{"compound": "SrNi₂Sb₂(100)", "space_group": "P4/nmm", "system": "8.9 Å thick", "method": "HSE06 hybrid DFT", "computed band gap [eV]": 0.00}
{"compound": "Nb₃S₄", "space_group": "P3̄m1", "system": "2D sheet, 2-layer stack", "method": "HSE06+D3(BJ)", "computed band gap [eV]": 0.00, "experiment": "bulk Nb3S4 (P63/m): band gap = 0 eV (a metal, no gap)"}
{"compound": "ordered CdS₀.₆Te₀.₄(112̄0)", "space_group": "R3m", "system": "4.3 Å thick", "method": "DFT (PBEsol)", "computed band gap [eV]": 2.04, "experiment": "CdS0.6Te0.4 (alloy): optical gap = 1.54 eV (film, direct allowed transition, Tauc plot)"}
{"compound": "RhAuCuZn(110)", "space_group": "F4̄3m", "system": "4.3 Å thick", "method": "HSE06 hybrid DFT", "computed band gap [eV]": 0.00}